DFT results

Ag1 S1 Sc2 [No. 63] was studied in r²SCAN, where its universal anisotropy index A^U equals 1.1.

Ca3Ni4Sn4 [I-43m] was studied in r²SCAN, where its universal anisotropy index A^U equals 0.55.

Within r²SCAN, Y2Ni3AgSn4 [P-4m2] is found to have a universal anisotropy index A^U of 0.70.

Bi2 Mn1 O8 Rh1 [No. 65] was studied in r²SCAN, where its universal anisotropy index A^U equals 2.6.

Within r2SCAN+rVV10, Co1 La1 [No. 166] is found to have a universal anisotropy index A^U of 0.71.

Co3 Fe1 P4 [No. 6] was studied in r²SCAN, where its universal anisotropy index A^U equals 0.18.

C1 Co2 Cr1 Zn1 [No. 123] was studied in r²SCAN, where its universal anisotropy index A^U equals 0.80.

Fe5 Ir1 Pt2 [No. 139] was studied in r²SCAN, where its universal anisotropy index A^U equals 1.9.

Within r²SCAN, Ca2 Na2 O10 Ta3 [No. 139] is found to have a universal anisotropy index A^U of 2.5.